Crystal & Symmetry & Case & Functional & Substitution energy E$_{sub}$ [eV] \\
\hline
KTl$_2$Br$_3$ & C2/m & Te at the Br position (site 2 of 2), site fraction 1/15 & PET-OMat-S (machine-learned potential) & 2.32 \\